| crystal | case | theory | remark | result |
|---|---|---|---|---|
| BuSH adsorbed on Si(100)-(2×1), with one H on each dimer atom | associative (non-dissociative) adsorption at 0.85 nm⁻² | ωB97M-V//r2SCAN+rVV10 | not checked against measurements | adsorption energy, defined as E(adsorbate/surface) − E(surface) − E(free adsorbate) -0.47 eV |
| O₂ adsorbate on 4H-SiC(0001) with a complete Si–H termination layer | associative (non-dissociative) adsorption at 1.02 nm⁻² | ωB97M-V//r2SCAN+rVV10 | not checked against measurements; at best metastable, as a reacted form is lower in r2SCAN+rVV10 | adsorption energy, defined as E(adsorbate/surface) − E(surface) − E(free adsorbate) -0.09 eV |
| SiH3N(CH3)2 adsorbed on Mo(321) | - | RPBE//rev-vdW-DF2 | the same calculation in rev-vdW-DF2 missed its lab check; some starts fell apart, so it may be short-lived | energy of adsorption (negative = exothermic) -1.71 eV; formation energy (gas-phase reference states: CH₄, NH₃, SiH₄, H₂) 0.42 eV |
| N₂ adsorbed on fluorinated monoclinic HfO₂(001) with 7.6 bridging F per nm² | associative (non-dissociative) adsorption at 0.95 nm⁻² | rev-vdW-DF2//r2SCAN+rVV10 | not checked against measurements; one of several forms of this termination; the surface is metastable, as it has a lower form | adsorption energy, defined as E(adsorbate/surface) − E(surface) − E(free adsorbate) -0.32 eV |
| SiMe3(OEt) adsorbed on dried amorphous SiO2, with strained, exposed Si and 1.4 free OH per nm² | associative (non-dissociative) adsorption at 0.69 nm⁻² | rev-vdW-DF2//r2SCAN+rVV10 | the same calculation in r2SCAN+rVV10 missed its lab check; one small patch, and a learned potential made the glass; the surface is metastable, as it has a lower form | adsorption energy, defined as E(adsorbate/surface) − E(surface) − E(free adsorbate) -1.46 eV |
| aniline adsorbed on β-Si3N4(0001) with 6.0 NH2 and 6.0 NH per nm² | associative (non-dissociative) adsorption at 0.67 nm⁻² | CCSD(T)-corrected RPA+rSE//r2SCAN+rVV10 | not checked against measurements | adsorption energy, defined as E(adsorbate/surface) − E(surface) − E(free adsorbate) -0.56 eV |
| TiCl₄ adsorbed on the hydroxylated monoclinic ZrO₂ (001) surface (7.5 bridging OH/nm²) | associative (non-dissociative) adsorption at 0.93 nm⁻² | RPBE-D3//r2SCAN+rVV10 | not checked against measurements; at best metastable, as a reacted form is lower in r2SCAN+rVV10 | adsorption energy, defined as E(adsorbate/surface) − E(surface) − E(free adsorbate) -1.54 eV |
| SiMe3Cl adsorbed on hydroxylated wurtzite ZnO(10-10), with 3.0 terminal OH, 3.0 bridging OH and 3.0 H2O per nm² | associative (non-dissociative) adsorption at 0.75 nm⁻² | ωB97M-V//r2SCAN+rVV10 | not checked against measurements; at best metastable, as a reacted form is lower in r2SCAN+rVV10 | adsorption energy, defined as E(adsorbate/surface) − E(surface) − E(free adsorbate) -0.55 eV |